Computed values

Crystal	Symmetry	Case	Method	Remark	Result
Nb2WReSe8	Pmm2	neutral Re-on-Se antisite (site 4 of 4), 24-atom cell, from the pure elements	rVV10	-	formation energy 4.06 eV
LaAgOSe	P4/nmm	(100) surface, 6.1 Å thick film	DFT-HSE06	-	electron affinity 2.56 eV
Fe6GaGe	Amm2	-	PET-OMat-S (machine-learned potential)	-	energy of mixing from Fe3Ge and Fe3Ga in the P63/mmc structure -3.033 meV/atom
BaCuBiTe3	P2_1/m	-	DFT-PBEsol	-	lowest optical phonon at the zone centre (negative if imaginary) 27.34 cm⁻¹
Mg3La4Sc	P4/mmm	-	HSE12s	-	density of states within about 0.2 eV of the Fermi level 0.908 states/eV per atom
IrPt4Pd3	I4/mmm	(100) surface, 7.8 Å thick film	DFT-HSE06	-	density of states within about 0.2 eV of the Fermi level 1.088 states/eV per atom
MgYPd	P-62m	-	DFT-PBEsol	-	volume 21.0 Å³/atom
Mo6CoAg	Pm-3	point defect In_Ag, substituted fraction x = 1/4	DFT-HSE06	-	density of states within about 0.4 eV of the Fermi level 0.487 states/eV per atom; spin polarisation near the Fermi level -1.97 %; largest spin moment on one atom 2.404 μB
BaSrTe2	R3m	-	DFT-HSE06	-	electron effective mass 0.48 m_e
RbTl3Ta2S2Br10	Pmm2	-	vdW-DF3-opt2	doubtful: it includes the strain energy of another functional's geometry	energy of mixing from Tl2TaSBr5 and Rb2TaSBr5 in the I4mm structure 0.619 meV/atom
Sr4Zn	I4/m	(101) surface, 3.7 Å thick film	BEEF-vdW	-	work function 2.72 eV
Co2Pd2Ni	R3m	(11-20) surface, 3.9 Å film	DFT-PBEsol	-	work function 4.68 eV
PbFCl-type NdSF	-	(100) surface, 5.8 Å thick film	HSE12	-	largest spin moment on one atom 2.973 μB
Na3Ca2BiO6	Fddd	(001) surface, 5.0 Å thick film	MACE-MPA-0 (machine-learned potential)	-	surface energy 0.93 J/m2
B2S2O9	-	sheet	DFT-PBEsol	-	ionization potential 9.47 eV
Ni3Sn-type Ti3In	-	point defect W_Ti, substituted fraction x = 1/18	r²SCAN+SOC	-	density of states within about 0.4 eV of the Fermi level 1.100 states/eV per atom